Computed values

Compound	Symmetry	Theory	Remark	net magnetization [μB/atom]
stannite-type Cu2CdSnTe4	-	HSE06+D3	-	0.00
MgNb2N3	No. 162	DFT-r2SCAN	-	0.00
WSe2	P-6m2	HSE06+D3	-	0.00
Dy12Pb3SnB4	Im-3m	DFT-r2SCAN	4f moments left out	0.00
Pr4BiPdSe3	No. 38	r2SCAN+rVV10	4f moments left out	0.00
Mg3Ag	No. 221	DFT-PBEsol	-	0.00
MgSnN2	No. 115	DFT-HSE06	-	0.00
Hf3Ni3AlGeAs	No. 20	DFT-r2SCAN	-	0.00
Bi4(O2)F10	No. 2	r2SCAN+rVV10	-	0.00
Sb4Te2Se	No. 166	r2SCAN+rVV10	-	0.00
NaFePtO4	No. 10	r2SCAN+U	-	0.00
KInTe2	No. 140	r2SCAN+rVV10	-	0.00
Na2PbNiO4	No. 13	r2SCAN+U	-	0.00
AcB4	No. 127	DFT-r2SCAN	-	0.00
Zr3Al3C5	No. 194	r2SCAN+rVV10	-	0.00
Sr4ONH2	No. 166	r2SCAN+rVV10	the magnetic order is undecided	0.12